crystal, space group, method, atomic volume [A^3/atom]
Cd₂Zn₃Se₄Te, R3m, SevenNet-0 (machine-learned potential), 27.1